Calculated properties

With PET-MAD-S 1.6 (machine-learned potential), we obtain for orthorhombic PbSn3CaS5 [Imm2] (remark: doubtful: the cell and its end members may not have kept one structure) a mixing energy relative to CaPb4S5 and CaSn4S5 in the Immm structure of 1.947 meV/atom.